Calculated properties

r2SCAN+rVV10 run on (101)-oriented α-cristobalite SiO₂ with single ≡Si–OH groups at a surface concentration of 4.9 nm⁻², reaction O-H* + Ru(tmm)(CO)3 → O-Ru(CO)3(tmm·H)* (Ru(tmm)(CO)3 = tricarbonyl(trimethylenemethane)ruthenium), slab cell with a surface area of 1.63 nm² finished: final-state (FS) bond length of the new H–C bond = 1.08 Å, final-state (FS) bond length of the new Ru–O bond = 2.08 Å
transition-state theory on r2SCAN+rVV10 run on bare Ru(101̄0) slab, reaction [C5H14NSi]* + Ru(EtCp)2 → EtCp* + [C5H14NSi]Ru(EtCp)* (Ru(EtCp)2 = bis(ethylcyclopentadienyl)ruthenium) at a full inhibitor layer of (dimethylamino)trimethylsilane (bound by SiMe3(NMe2) → SiC5H14N* + ½ H2; 2.2 per nm²), 0.92 nm² supercell, gas pressure 10 Pa (remark: not checked against measurements; from a constrained structure, not a true saddle; its electronic state is in doubt; r2SCAN+rVV10's magnetism here may be an artefact; the final products' energy is unknown; with estimated vibrations) finished: log10 of net reaction events per site per second at 150 °C, disregarding competing reactions = -42.7, log10 of net reaction events per site per second at 250 °C, disregarding competing reactions = -34.7, log10 of net reaction events per site per second at 350 °C, disregarding competing reactions = -29.2